First-principles data

α-cristobalite SiO2(101) with 4.9 single silanols per nm², reaction O-SnBr3* + NH3 → O-SnBr2(NH2)* + HBr (co-reactant's ligand exchange; following O-H* + SnBr4 → O-SnBr3* + HBr; the grafted Sn is bonded to one O of the surface), 1.63 nm² cell by r2SCAN+rVV10 (remark: this method missed its lab check on barriers) => activation energy Ea measured from the adsorbed state 1.52 eV, relative energy of the TS (separated reactants = 0) 0.23 eV, reverse barrier from the adsorbed products 0.01 eV, largest energy rise from any state to any later state along the reaction coordinate, including product desorption 2.00 eV